{"compound": "6R-tantalum diselenide", "space_group": "R3m", "system": "point defect As_Se (site 1 of 4), 1 in every 16 substituted", "method": "rVV10", "remark": "doubtful: the cells may differ in a second way, such as a distortion that only some of them made, so their differences needn't come from the stated change", "density of states within about 0.4 eV of the Fermi level [states/eV per atom]": 0.576}
{"compound": "CsCl-type TiRu", "system": "point defect Pb_Ru, 6.25% Pb doping", "method": "r²SCAN", "density of states within about 0.4 eV of the Fermi level [states/eV per atom]": 0.376}
{"compound": "strontium palladium phosphide SrPdP", "space_group": "P63/mmc", "system": "point defect As_P, 1 in every 8 substituted", "method": "vdW-DF3-opt1", "remark": "doubtful", "density of states within about 0.4 eV of the Fermi level [states/eV per atom]": 0.567}
{"compound": "VTaC2", "space_group": "P3", "system": "neutral Ta vacancy (site 1 of 3), 36-atom cell", "method": "r²SCAN", "density of states within about 0.4 eV of the Fermi level [states/eV per atom]": 0.451}
{"compound": "tungsten arsenide W2As3", "space_group": "C2/m", "system": "point defect Ir_W (8-fold site), 1 in every 12 substituted", "method": "HSE", "density of states within about 0.4 eV of the Fermi level [states/eV per atom]": 0.249}
{"compound": "ZrNbW4 intermetallic", "space_group": "F-43m", "method": "rev-vdW-DF2", "density of states within about 0.4 eV of the Fermi level [states/eV per atom]": 0.620}
{"compound": "HfTaS2Se2", "space_group": "P-3m1", "system": "point defect I_Se, 1 in every 8 substituted", "method": "r2SCAN+D3(BJ)", "density of states within about 0.4 eV of the Fermi level [states/eV per atom]": 0.297}
{"compound": "Hg4Po3Te", "space_group": "Pm-3m", "method": "OFR2", "density of states within about 0.4 eV of the Fermi level [states/eV per atom]": 0.539, "energy of mixing from HgPo and HgTe in the Fm-3m structure [meV/atom]": 3.930}
{"compound": "Pt4Ni3Ga intermetallic", "space_group": "C2/m", "method": "r²SCAN", "density of states within about 0.4 eV of the Fermi level [states/eV per atom]": 0.842, "spin polarisation near the Fermi level [%]": -56.96, "largest spin moment on one atom [μB]": 0.918}
{"compound": "UIrSn intermetallic", "space_group": "P-62m", "method": "r²SCAN", "density of states within about 0.4 eV of the Fermi level [states/eV per atom]": 0.829, "spin polarisation near the Fermi level [%]": 67.56, "largest spin moment on one atom [μB]": 2.058}
{"compound": "Mg8Bi intermetallic", "space_group": "I4/mmm", "method": "GGA-PBEsol", "density of states within about 0.4 eV of the Fermi level [states/eV per atom]": 0.406}
{"compound": "MgAg2Cu intermetallic", "space_group": "I-4m2", "system": "point defect H_i^{0}, 36-site supercell", "method": "GGA-PBEsol", "density of states within about 0.4 eV of the Fermi level [states/eV per atom]": 0.280}
{"compound": "β′-Mg9Si5", "system": "point defect Bi_Si (site 3 of 3), 1 in every 10 substituted", "method": "GGA-PBEsol", "density of states within about 0.4 eV of the Fermi level [states/eV per atom]": 0.227}
{"compound": "strontium nickel silicide Sr2NiSi3", "space_group": "Pmm2", "system": "point defect V_Si^{0} (next to 2 Ni and 1 Si), 24-site supercell", "method": "AM05", "density of states within about 0.4 eV of the Fermi level [states/eV per atom]": 0.436}
{"compound": "Zr8Ni intermetallic", "space_group": "I4/mmm", "method": "AM05", "density of states within about 0.4 eV of the Fermi level [states/eV per atom]": 1.479}
{"compound": "hafnium tantalum carbide Hf3Ta2C5", "space_group": "C2/m", "system": "point defect V_Hf^{0} (site 1 of 2), 30-site supercell", "method": "r2SCAN+D3(BJ)-ATM", "density of states within about 0.4 eV of the Fermi level [states/eV per atom]": 0.166}
{"compound": "manganese zinc carbide Mn3ZnC2", "space_group": "P63/mmc", "system": "point defect V_Mn^{0} (3-fold site), 48-site supercell", "method": "HSE12", "density of states within about 0.4 eV of the Fermi level [states/eV per atom]": 0.235, "spin polarisation near the Fermi level [%]": -2.51, "net spin moment of the cell [μB]": 60.48, "largest spin moment on one atom [μB]": 3.003}
{"compound": "La8P3NTe4", "space_group": "R-3m", "system": "point defect P_Te^{0} (site 2 of 2), 32-site supercell", "method": "HSE", "density of states within about 0.4 eV of the Fermi level [states/eV per atom]": 0.315}
{"compound": "Hf2NbS3Te3", "space_group": "P3m1", "method": "rev-vdW-DF2", "density of states within about 0.4 eV of the Fermi level [states/eV per atom]": 0.423}
{"compound": "TiVFeCo intermetallic", "space_group": "F-43m", "system": "point defect Co_V^{0}, 32-site supercell", "method": "r²SCAN", "remark": "doubtful", "density of states within about 0.4 eV of the Fermi level [states/eV per atom]": 0.749, "spin polarisation near the Fermi level [%]": 32.74, "net spin moment of the cell [μB]": 17.81, "largest spin moment on one atom [μB]": 2.107}
{"compound": "iridium indium boride Ir3InB", "space_group": "Pm-3m", "system": "point defect V_In^{0}, 40-site supercell", "method": "HSE", "density of states within about 0.4 eV of the Fermi level [states/eV per atom]": 0.303}
{"compound": "TiNb2Al9 intermetallic", "space_group": "Fmmm", "method": "r2SCAN+rVV10", "density of states within about 0.4 eV of the Fermi level [states/eV per atom]": 0.270}
{"compound": "Hf4ZrTiN6", "space_group": "P-1", "system": "B substituting for N (next to 6 Hf), 1 in 12", "method": "HSE", "density of states within about 0.4 eV of the Fermi level [states/eV per atom]": 0.277}
{"compound": "tantalum vanadium carbide Ta7VC8", "space_group": "P-1", "system": "point defect N_C (site 4 of 4), 1 in every 16 substituted", "method": "HSE", "density of states within about 0.4 eV of the Fermi level [states/eV per atom]": 0.263}